Simulation summary

1. KSnO3 in P4mm: PBEsol atomic volume 16 A^3/atom
2. Y3Sc2InN6 in P3m1, +1% biaxial strain in the (0001) plane: PET-MAD-S 1.6 (machine-learned potential) atomic volume 13 A^3/atom